{"formula": "low-density amorphous InGaZnO₄ (5.53 g/cm³)", "case": "Zn atom (bonded to 5 O; 3.06 Å from the defect) at interstitial H (charge +1; as a hydroxyl; nearest metals Zn at 2.3 Å, Ga at 2.4 Å, Zn at 2.8 Å, Zn at 2.9 Å and Zn at 3.1 Å)", "xc": "LAK on r²SCAN geometries", "remark": "such values missed their lab check; a learned potential made the glass", "C_Q(⁶⁷Zn) [MHz]": -17.5}